Calculated properties

SOGGA gives monoclinic Cd2Mg2TeS3 (space group Cm, monoclinic) a polycrystalline transverse sound velocity of 1.956 km s⁻¹ and a Debye temperature from elastic constants of 222.4 K. MACE-MPA-0 (machine-learned potential) gives tetragonal Sc4AsP2Se (space group P4/mmm, tetragonal) a polycrystalline transverse sound velocity of 3.995 km s⁻¹ and a Debye temperature from elastic constants of 488.3 K. optB88-vdW predicts that cubic Sn4Au3AgSb4 (space group P-43m, cubic) has a polycrystalline transverse sound velocity of 0.971 km s⁻¹ and a Debye temperature from elastic constants of 109.2 K. DFT (PBEsol) predicts that monoclinic NbRhO4 (space group P2/c, monoclinic) has a polycrystalline transverse sound velocity of 3.313 km s⁻¹ and a Debye temperature from elastic constants of 501.5 K. MACE-MPA-0 (machine-learned potential) predicts that monoclinic Ag4Y4SeS3Te4 (space group Cm, monoclinic) has a polycrystalline transverse sound velocity of 1.741 km s⁻¹ and a Debye temperature from elastic constants of 195.4 K. DFT (PBEsol) gives orthorhombic MoW2Ta (space group Immm, orthorhombic) a polycrystalline transverse sound velocity of 2.773 km s⁻¹ and a Debye temperature from elastic constants of 366.2 K. DFT (PBEsol) gives monoclinic Zn4HgS3Te2 (space group Cm, monoclinic) a polycrystalline transverse sound velocity of 2.111 km s⁻¹ and a Debye temperature from elastic constants of 245.7 K. SOGGA gives orthorhombic IrPTe (space group Pmn21, orthorhombic) a polycrystalline transverse sound velocity of 2.988 km s⁻¹ and a Debye temperature from elastic constants of 373.0 K.